V3GeTe5Se in Fmm2, under +1.5% shear between [010] and [001] by PBE → mean nearest-neighbour (NN) spacing 2.717 Å, shortest Ge nearest-neighbour distance 2.739 Å, longest Ge–X distance (X = first-shell neighbor) 3.030 Å
ordered Ge0.5Si2.5N4 in Pm, (001) plane strained biaxially by -4.5%, remaining dimensions unchanged by HSE06@PBE → calculated energy gap 5.91 eV
LuRu3C in Pm-3m, +2.4% biaxial strain in the (110) plane by r2SCAN → density 11.39 g/cm3, mean nearest-neighbour (NN) spacing 2.229 Å, shortest Lu nearest-neighbour distance 2.858 Å, longest Lu–X distance (X = first-shell neighbor) 2.973 Å, strain perpendicular to the (110) plane -1.570 %
Al3PAsSb in P3m1, -3% (0001) biaxial strain by r2SCAN → strain perpendicular to the (0001) plane 1.523 %